Computed values

crystal	space group	system	theory	remark	result
MgCp2 adsorbed on bare Ir(111)	-	undissociated, 0.98 molecules/nm²	r²SCAN+rVV10	partly dissociated, with a bond stretched by over 18%	adsorption-induced deformation energy of the surface 0.34 eV; adsorbate distortion energy 3.63 eV; interaction energy between the distorted adsorbate and distorted surface -6.04 eV; E_c^nl contribution to E_ads -0.99 eV
monoclinic HfO2	-	molybdenum dopant on a hafnium site, charge -1, spin 3/2, about C1 symmetry, nucleus: O with 3 Hf at 2.12 to 2.24 Å and 1 Mo at 2.23 Å, 2.23 Å from the atom with the most spin	r²SCAN on HSE06 geometries	in a test radical the isotropic part was over 25% off the all-electron value	¹⁷O Fermi contact term -6.10 MHz; ¹⁷O dipolar hyperfine coupling T (A∥ = a_iso + 2T) 1.24 MHz
LaTe3	Cmcm	r2SCAN-optimized geometry with lattice parameters a < c < b	LAK + Boltzmann transport with a constant mean free path	the same calculation in r2SCAN missed its lab check; without dispersion, so weakly bound layers or chains may lie too far apart; may not be converged; so anisotropic that a polycrystal's value can lie far from the mean; numerically unsure, as it hardly conducts in one direction	weak-field ordinary Hall coefficient at 295 K with the magnetic field along the a axis -6.76 ×10⁻¹⁰ m³/C; 295 K ordinary Hall coeff. (low field, B along b, − for electrons, + for holes) 0.026 ×10⁻¹⁰ m³/C; normal Hall coefficient at 295 K in a weak magnetic field parallel to c (negative for n-type conduction) -6.78 ×10⁻¹⁰ m³/C; directionally averaged low-field Hall coefficient R_0 at T = 295 K -4.50 ×10⁻¹⁰ m³/C
ZrBr	R-3m	crystal structure from r2SCAN	HSE06 + Boltzmann transport with a constant mean free path	the same calculation in r2SCAN missed its lab check; without dispersion, so weakly bound layers or chains may lie too far apart; its Fermi surface is small, so slight doping could change this greatly; it has a gap, or nearly one, in some functional, so may be no metal; the mean Hall coefficient's sign depends on the scattering that is assumed; so anisotropic that a polycrystal's value can lie far from the mean; numerically unsure, as it hardly conducts in one direction	weak-field ordinary Hall coefficient at 295 K with the magnetic field along the a axis -329 ×10⁻¹⁰ m³/C; normal Hall coefficient at 295 K in a weak magnetic field parallel to c (negative for n-type conduction) 337 ×10⁻¹⁰ m³/C; directionally averaged low-field Hall coefficient R_0 at T = 295 K -107 ×10⁻¹⁰ m³/C
amorphous InGaZnO4	-	O atom (neighbours Zn at 2.09 Å (which has 3 O), In at 2.10 Å (6 O), In at 2.25 Å (5 O), In at 2.33 Å (6 O); 2.57 Å from the defect) at an O vacancy (charge 0; the missing O was bonded to 1 In, 1 Ga and 2 Zn; nearest metals Zn at 1.5 Å, Ga at 2.0 Å, Zn at 2.3 Å, In at 2.9 Å and Ga at 3.3 Å), 1 eV broadening, energy scale calibrated to ZnO's measured peak	LAK with a full core hole on r²SCAN geometries	such values missed their lab check; a learned potential made the glass	X-ray absorption onset E_onset at the O K edge (0.25 Mb criterion) 531.33 eV; O K-edge XAS centroid (528–548 eV) 538.02 eV; X-ray absorption peak energy E_p (O K edge, 1st of 3 peaks) 532.9 eV; O K-edge XAS peak position (peak 2 of 3) 535.4 eV; energy position of peak 3 of 3 in the O K-edge absorption spectrum 539.7 eV
thermal ABC-type ALD of MoSi2 (A = MoBr4, B = SiH4, C = H2) on Si-terminated tetragonal MoSi2(112)	-	doses: 10 Pa for 2 s then 100 Pa for 10 s then 100 Pa for 10 s, with 5 s purges	a mean-field microkinetic model on r²SCAN+rVV10//rev-vdW-DF2 (worse than guessing on published processes)	this model missed its lab check; growth from the precursor alone may be false; some by-products' volatility is assumed; saturation is unsure, as dense layers rebuild the surface; no growth of MoSi2; that may be false, as this functional puts deposition too far uphill	net growth per cycle of molybdenum at a deposition temperature of 200 °C 0.00 atoms/nm²; net growth per cycle of silicon at a deposition temperature of 200 °C 0.00 atoms/nm²
amorphous In-Ga-Zn oxide (In:Ga:Zn = 10:1:1)	-	O atom (bonded to 3 In; 2.81 Å from the defect) at interstitial H (charge -1; as a hydroxyl; nearest metals In at 2.5 Å, In at 2.6 Å, In at 2.8 Å, In at 2.8 Å and Zn at 3.4 Å)	HSE06 on r²SCAN geometries	such values missed their lab check; a learned potential made the glass; it may ionize in a larger cell; metals trap two of the electrons, and in HSE06 such forms are almost never as stable as charge +1	C_Q (e²qQ/h) of ¹⁷O 5.13 MHz
one Mn atom on free-standing monolayer h-BN with a 21.8° tilt boundary of pentagons and heptagons, with N-N bonds	-	-	rev-vdW-DF2 on r²SCAN+rVV10 geometries	the same calculation in r2SCAN+rVV10 missed its lab check	binding energy at the global-minimum site with respect to the free atom, positive if bound 1.08 eV; ΔE_TS for atom permeation, referenced to the gas-phase atom 0.76 eV; most favorable site energy, adatom on the perfect sheet as reference -0.91 eV; relative energy of the pass-through transition state (zero: adatom on pristine sheet) 0.92 eV